DFT results

Compound & Symmetry & Case & Theory & Quadrupole splitting (Au) [mm/s] \\
\hline
Au1 Ge1 Li2 & F-43m & 197Au Mössbauer spectroscopy & r2SCAN & 0.00 \\
SrCaAuBi & F-43m & 197Au Mössbauer spectrum & r2SCAN+rVV10 & 0.00 \\
NbFe4Au & F-43m & 197Au Mössbauer spectrum & r2SCAN & 0.00 \\
Au1 Ni6 Sc12 & Im-3 & 197Au Mössbauer spectroscopy & r2SCAN & 0.00 \\
SrAu2Bi & Fm-3m & 197Au Mössbauer spectrum & r2SCAN+rVV10 & 0.00 \\
cubic antiperovskite rubidium auride oxide & - & 197Au Mössbauer spectroscopy & r2SCAN+rVV10 & 0.00 \\
MgPdAuGa & F-43m & 197Au Mössbauer spectrum & r2SCAN & 0.00 \\
Au1 Pt1 Zn1 Zr1 & F-43m & 197Au Mössbauer spectroscopy & r2SCAN & 0.00 \\
Au1 La1 Zn2 & F-43m & 197Au Mössbauer spectroscopy & r2SCAN & 0.00 \\
Au1 Ca1 Pt4 & F-43m & 197Au Mössbauer spectroscopy & r2SCAN & 0.00 \\
Au2 Cd1 Ce1 & Fm-3m & 197Au Mössbauer spectroscopy & r2SCAN & 0.00 \\
Nb6PtAu & Pm-3 & 197Au Mössbauer spectrum & r2SCAN & 0.00 \\
Au1 In1 Ni4 & F-43m & 197Au Mössbauer spectroscopy & r2SCAN & 0.00 \\
As1 Au1 Ba2 & Fm-3m & 197Au Mössbauer spectroscopy & r2SCAN+rVV10 & 0.00 \\
CaCu4Au & F-43m & 197Au Mössbauer spectrum & r2SCAN & 0.00 \\
Au1 Ga1 Pd1 Sc1 & F-43m & 197Au Mössbauer spectroscopy & r2SCAN & 0.00 \\
Au1 Li2 Sn1 & F-43m & 197Au Mössbauer spectroscopy & r2SCAN & 0.00 \\
Au1 Ca3 O1 & Pm-3m & 197Au Mössbauer spectroscopy & r2SCAN & 0.00 \\